Computed values

* orthorhombic In₂BiTe in Cmcm, (001) surface plane, 12.4 Å film: HSE06 electron affinity χ 3.98 eV
* cubic Ti₂CrIr in Fm3̄m, (110) surface plane, 8.6 Å film: r2SCAN surface energy σ 2.26 J/m2
* orthorhombic Zn₂NI in Pnma, (100) surface plane, 9.5 Å film: LDA electron affinity χ 4.91 eV
* monoclinic LaBS₃ in P2₁/m, (100) surface plane, 5.0 Å film: SevenNet-0 (machine-learned potential) surface energy σ 0.17 J/m2
* trigonal YCr₂O₆ in P3̄1m, (112̄0) surface plane, 9.8 Å film: PBEsol surface energy σ 0.54 J/m2
* rhombohedral Ca₃Y₃AgS₈ in R3̄m, neutral point defect V_Y, 30-atom cell: r2SCAN (remark: doubtful) calculated widest gap in the density of states around E_F 0.340 eV
* tetragonal Hf₂Pt₃Pd in P4mm, (110) surface plane, 9.7 Å film: HSE12s E_vac − E_F 4.31 eV
* orthorhombic Sc₅Bi in Cmmm: PBEsol volume 23.2 Å^3/atom
* monoclinic Ni₅Co₂Cu₄ in Cm: r2SCAN (remark: doubtful: it includes the strain energy of another functional's geometry) formation enthalpy 0.07 eV per atom
* hexagonal CaFe₂Ni₃ in P6/mmm, point defect Hf_Ca, 1 in 6: BEEF-vdW electronic DOS in a window of about ±0.4 eV centered on the Fermi energy 0.878 states/eV per atom, spin polarization P close to the Fermi level -63.68 %, maximum atom-resolved spin moment 2.723 μ_B
* rhombohedral Ni₆ZnGa₈ in R3̄, (0001) surface plane, 9.7 Å film: PBEsol calculated E_g 0.00 eV
* TiAu2Zn2 in Cmcm, (001) surface, 8.6 Å film: HSEsol E_vac − E_F 4.53 eV